DFT results

With MACE-MPA-0 (machine-learned potential), we obtain for TaTi2W3 [P4/mmm] (remark: without LO-TO splitting) an ω_max(Γ) of 231 cm⁻¹.
With r2SCAN, we obtain for ZrGaSi [P-6m2] a formation energy per atom of -0.38 eV atom⁻¹.
Calculations on ordered Zn0.2Cd0.8S0.4Se0.6 [R3m] (-1% biaxial strain in the (0001) plane) with HSE06 yield a computed smallest valence-to-conduction band gap at the same k-point of 1.526 eV, a strain-induced change in total energy of 1.543 meV/atom and a mean in-plane stress σ_∥ (positive = tensile) of -0.944 GPa.
With r2SCAN, we obtain for WNi4 [I4/m] (-1% uniaxial strain along [100]) a N(E) within ~0.2 eV of E_F of 0.880 states/eV per atom, a strain-induced change in total energy of 0.701 meV/atom and an applied uniaxial stress (σ > 0 for tension) of -1.881 GPa.
With PBEsol, we obtain for ordered Cd0.6Hg0.4S0.8Te0.2 [Imm2] (+3% biaxial strain in the (100) plane) (remark: doubtful: it relaxed to a cell whose proportions differ from the given one's by over 8%) a strain-induced change in total energy of 12.05 meV/atom and a mean in-plane stress σ_∥ (positive = tensile) of 2.412 GPa.
With PBEsol, we obtain for Ba4Hf3O10 [I4/mmm] a formation energy per atom of -3.34 eV atom⁻¹.
Calculations on SrCaMgAsP [Cmc2_1] with r2SCAN yield a volume of 25.6 Å³ per atom.
Calculations on Mg2AgHg3 [R-3m] with HSE06 yield a N(E) within ~0.4 eV of E_F of 0.272 states/eV per atom and an ω_max(Γ) of the simulation cell of 198.3 cm⁻¹.